DFT results

Crystal  Space group  Case  Method  Result
NbMoSe3Te  Pmn21  sheet, 1 layer  r2SCAN+D3(BJ)  mean distance to the closest neighbouring atom 2.584 angstrom; thickness excluding van der Waals radii 3.545 angstrom; unit-cell edge length a 3.449 angstrom; length of lattice vector b 5.962 angstrom
TaPt5  -  (110) film, about 14 Å thick ({311} on the underlying cubic axes), with Rh for the outermost Pt  PBEsol  mean distance to the closest neighbouring atom 2.661 angstrom; thickness excluding van der Waals radii 12.65 angstrom; substituent–host NN distance in the slab 2.504 angstrom
(001) scheelite-type PrAsO4 surface  -  5.7 Å thick film  PBEsol  mean distance to the closest neighbouring atom 1.816 angstrom; film thickness (nucleus to nucleus) 4.625 angstrom
VSe2  P-6m2  sheet, 2 layers  r2SCAN+D3(BJ)  mean distance to the closest neighbouring atom 2.489 angstrom; thickness excluding van der Waals radii 9.519 angstrom; mean layer spacing 6.354 angstrom
(10-10) hR24-WB3 surface  R-3m  4.5 Å thick film  r2SCAN  mean distance to the closest neighbouring atom 1.794 angstrom; film thickness (nucleus to nucleus) 3.075 angstrom; separation of the closest pair of atoms 1.596 angstrom
(11-20) trigonal Zr2HfS6 surface  P-3m1  9.4 Å thick film  r2SCAN  mean distance to the closest neighbouring atom 2.486 angstrom; film thickness (nucleus to nucleus) 8.700 angstrom; separation of the closest pair of atoms 2.468 angstrom
(110) tetragonal InCaAs surface  P4/nmm  11.7 Å thick film  r2SCAN  mean distance to the closest neighbouring atom 2.674 angstrom; film thickness (nucleus to nucleus) 9.248 angstrom; separation of the closest pair of atoms 2.533 angstrom
(111) Cu3Au-type Pt3Mg surface  -  6.8 Å thick film  r2SCAN  mean distance to the closest neighbouring atom 2.735 angstrom; film thickness (nucleus to nucleus) 4.807 angstrom; separation of the closest pair of atoms 2.717 angstrom
(100) tetragonal Al2GaBN4 surface  I-4  10.6 Å thick film  r2SCAN  mean distance to the closest neighbouring atom 1.700 angstrom; film thickness (nucleus to nucleus) 10.02 angstrom; separation of the closest pair of atoms 1.510 angstrom
(010) monoclinic Al5Cu4Co surface  C2/m  8.0 Å thick film  r2SCAN  mean distance to the closest neighbouring atom 2.425 angstrom; film thickness (nucleus to nucleus) 6.197 angstrom; separation of the closest pair of atoms 2.351 angstrom
(100) tetragonal Ta3As surface  I-4  12.9 Å thick film  r2SCAN  mean distance to the closest neighbouring atom 2.601 angstrom; film thickness (nucleus to nucleus) 11.82 angstrom; separation of the closest pair of atoms 2.557 angstrom
(110) tetragonal Al5NiRh2Ru2 surface  P4mm  4.2 Å thick film  r2SCAN  mean distance to the closest neighbouring atom 2.496 angstrom; film thickness (nucleus to nucleus) 2.113 angstrom; separation of the closest pair of atoms 2.436 angstrom
(010) monoclinic TiSi3C4 surface  Cm  4.7 Å thick film  HSE06  mean distance to the closest neighbouring atom 1.825 angstrom; film thickness (nucleus to nucleus) 3.397 angstrom; separation of the closest pair of atoms 1.767 angstrom
(111) cubic Pd2P surface  Fm-3m  13.0 Å thick film  r2SCAN  mean distance to the closest neighbouring atom 2.430 angstrom; film thickness (nucleus to nucleus) 10.97 angstrom; separation of the closest pair of atoms 2.395 angstrom
(110) orthorhombic Ni3Co4 surface  Immm  4.0 Å thick film  PBEsol  mean distance to the closest neighbouring atom 2.363 angstrom; film thickness (nucleus to nucleus) 1.954 angstrom; separation of the closest pair of atoms 2.340 angstrom
MnSnS4  P2/m  sheet, 2 layers  rVV10  mean distance to the closest neighbouring atom 2.427 angstrom; thickness excluding van der Waals radii 8.432 angstrom; mean layer spacing 5.580 angstrom
(11-20) trigonal InHgCsCl6 surface  P312  10.1 Å thick film  HSE06  mean distance to the closest neighbouring atom 2.553 angstrom; film thickness (nucleus to nucleus) 10.32 angstrom; separation of the closest pair of atoms 2.332 angstrom
Al2AsSb  P3m1  (11-20) surface, 4.2 Å film  HSE06  mean distance to the closest neighbouring atom 2.479 angstrom; film thickness (nucleus to nucleus) 2.868 angstrom; separation of the closest pair of atoms 2.394 angstrom
(101) tetragonal Ni2PdPtFe2 surface  P4/mmm  10.2 Å thick film  r2SCAN  mean distance to the closest neighbouring atom 2.465 angstrom; film thickness (nucleus to nucleus) 8.914 angstrom; separation of the closest pair of atoms 2.358 angstrom
(010) monoclinic MoWTa3 surface  C2/m  6.8 Å thick film  r2SCAN  mean distance to the closest neighbouring atom 2.699 angstrom; film thickness (nucleus to nucleus) 4.524 angstrom; separation of the closest pair of atoms 2.644 angstrom
β-WB  Cmcm  (100) surface, 4.7 Å film  r2SCAN  mean distance to the closest neighbouring atom 2.042 angstrom; film thickness (nucleus to nucleus) 3.054 angstrom; separation of the closest pair of atoms 1.811 angstrom
monoclinic Sc2STe2  Cm  sheet, layer count 1  r2SCAN+D3(BJ)  mean distance to the closest neighbouring atom 2.712 angstrom; thickness excluding van der Waals radii 7.268 angstrom; unit-cell edge length a 3.733 angstrom; length of lattice vector b 14.51 angstrom
Sc2Te3  Immm  (010) surface, 17.3 Å film  HSE06  mean distance to the closest neighbouring atom 2.862 angstrom; film thickness (nucleus to nucleus) 15.53 angstrom; separation of the closest pair of atoms 2.779 angstrom
(110) tetragonal NbTa8 surface  I4/mmm  13.9 Å thick film  r2SCAN  mean distance to the closest neighbouring atom 2.803 angstrom; film thickness (nucleus to nucleus) 11.51 angstrom; separation of the closest pair of atoms 2.758 angstrom
ZrCoSi  Pnma  (010) surface, 3.8 Å film  r2SCAN  mean distance to the closest neighbouring atom 2.307 angstrom; film thickness (nucleus to nucleus) 2.297 angstrom; separation of the closest pair of atoms 2.251 angstrom
InAg  -  (100) film, ~13 Å thick, indexed on the ordered crystal's axes, outermost In replaced by Bi  PBEsol  mean distance to the closest neighbouring atom 2.836 angstrom; thickness excluding van der Waals radii 11.93 angstrom; substituent–host NN distance in the slab 2.919 angstrom
(010) monoclinic Yb2OS2 surface  P21/c  6.7 Å thick film  r2SCAN  mean distance to the closest neighbouring atom 2.310 angstrom; film thickness (nucleus to nucleus) 6.174 angstrom; separation of the closest pair of atoms 2.088 angstrom
In3BiTe  P21/m  (010) surface, 4.7 Å film  PBEsol  mean distance to the closest neighbouring atom 2.914 angstrom; film thickness (nucleus to nucleus) 3.635 angstrom; separation of the closest pair of atoms 2.834 angstrom
(10-10) rhombohedral Zn3AuMg4 surface  R-3m  4.0 Å thick film  r2SCAN  mean distance to the closest neighbouring atom 2.702 angstrom; film thickness (nucleus to nucleus) 2.901 angstrom; separation of the closest pair of atoms 2.647 angstrom
quaternary Heusler MnRhCoSn  F-43m  (110) surface, 4.3 Å film  PBEsol  mean distance to the closest neighbouring atom 2.502 angstrom; film thickness (nucleus to nucleus) 2.639 angstrom; separation of the closest pair of atoms 2.433 angstrom
(110) cubic IrRuMgGe surface  F-43m  6.4 Å thick film  r2SCAN  mean distance to the closest neighbouring atom 2.562 angstrom; film thickness (nucleus to nucleus) 4.978 angstrom; separation of the closest pair of atoms 2.496 angstrom
Cs3BAs2  C2/c  (110) surface, 6.7 Å film  HSE06  mean distance to the closest neighbouring atom 2.669 angstrom; film thickness (nucleus to nucleus) 4.869 angstrom; separation of the closest pair of atoms 1.863 angstrom